{"formula": "model 2 of the SiO2/Si(001) interface", "case": "Si atom (bonded to 1 O at 1.66 Å and 3 Si at 2.34 to 2.46 Å; 2.9 Å from the defect's centre; 2.0 Å into the Si from the interface) at interstitial H (charge 0; spin moment 1 μB; 0.1 Å into the Si from the interface) in a stack", "xc": "r2SCAN ΔSCF on HSE06 geometries", "remark": "atoms' shifts narrowly missed their lab check; one small model of the interface; the mean of any spin-split line; the frozen core made Si's shifts 12% too large in test molecules", "core-level Si 2p binding-energy shift (relative to the mean line inside the Si without the defect) [eV]": 1.26}